crystal & space group & method & heat of formation [eV/atom] & measured \\
\hline
Mo₆NbS₈ & P1, triclinic & r2SCAN meta-GGA & -0.84 & - \\
AuSc15Ge8Se32 & C2/m & r²SCANh & -1.33 & - \\
MnP-type rhodium monoarsenide & - & r2SCAN meta-GGA & -0.52 & - \\
TaNiIn & F-43m & r2SCAN meta-GGA & -0.11 & - \\
MoVC₂ & P6₃/mmc, hexagonal & r2SCAN meta-GGA & -0.22 & - \\
ordered Ca₂Ge₀.₅Si₀.₅ & P4/mmm, tetragonal & r2SCAN meta-GGA & -0.64 & - \\
MnF₂ (manganese(II) fluoride) & Fm3̄m, cubic & r²SCAN+U & -2.93 & MnF2 (P42/mnm): formation enthalpy = -190 kcal/mol (298 K) \\
Co₅Si₃ & Pbam, orthorhombic & r2SCAN meta-GGA & -0.35 & - \\
Cr₂Ni₃O₆ & C2/m, monoclinic & r²SCAN+U & -1.69 & - \\
Cu₂GeO₃ & Pma2, orthorhombic & r2SCAN meta-GGA & -1.05 & - \\
CuV2O6 & P-1 & r²SCAN+U & -1.99 & - \\
WZrTeO₈ & P1, triclinic & r2SCAN meta-GGA & -2.15 & - \\